Compound & Space group & Functional & Remark & Static dielectric constant \\
\hline
La3GaAl4O12 & Cm & PBEsol & - & 14 \\
monoclinic Al$_4$GaInP$_2$Sb$_4$ & Cm, no. 8 & PBEsol & doubtful & 14 \\
monoclinic Zr$_2$GeSiO$_8$ & P2/m & PBEsol & - & 30 \\
monoclinic YScIn$_2$N$_4$ & C2/m & r²SCAN & - & 62 \\
YNbO4 & P2/c & PBEsol & - & 17 \\
tetragonal lanthanum pyrosilicate & P4$_3$2$_1$2 & r²SCAN & - & 12 \\
monoclinic Lu$_4$SO$_7$ & Cm & PBEsol & - & 14 \\
rhombohedral MgZn$_3$C$_4$N$_8$ & R$\bar{3}$m & PBEsol & - & 15 \\
rhombohedral ZnAlPS & R3m & PBEsol & - & 10 \\
cubic ordered KI$_{0.25}$Cl$_{0.75}$ & Pm$\bar{3}$m & PBEsol & - & 7 \\
triclinic Zn$_2$SiGeP$_3$Sb & P1 & PBEsol & doubtful & 15 \\
monoclinic BiAlB$_2$O$_6$ & C2 & PBEsol & - & 7 \\
monoclinic AlGa$_5$Si$_6$P$_6$ & Cm & PBEsol & - & 13 \\
trigonal SrNiTeO$_6$ & P312 & PBEsol & doubtful & 11 \\
rhombohedral Rb$_2$KCu$_3$P$_2$ & R$\bar{3}$m & PBEsol & - & 13 \\